Calculated properties

According to DD-PBE0 on HSE06 geometries, a Co substitutional on In in bixbyite indium oxide (charge -1, spin 3/2, on the In site with 6 O at a mean 2.19 Å, about C2 symmetry, nucleus: In with 6 O at 2.15 to 2.24 Å, 3.32 Å from the atom with the most spin, mean of 2 alike) (remark: the sign means little, as η is near 1) has a ¹¹⁵In nuclear quadrupole coupling constant of -94.6 MHz.
According to PBEsol on HSE06 geometries, the Li-W pair (Li_{Zn}–W_{In}) in InGaZnO₄ (IGZO) (P2/m) (Ga and Zn ordered in rows, charge 0, spin 1, on the In site with 6 O at a mean 2.19 Å, about C1 symmetry, nucleus: In with 6 O at 2.14 to 2.23 Å, 3.33 Å from the atom with the most spin, mean of 2 alike) (remark: sensitive to the k-mesh) has a ¹¹⁵In nuclear quadrupole coupling constant of 149 MHz and a site spin magnetisation (Voronoi-cell integration) of 0.025 electrons.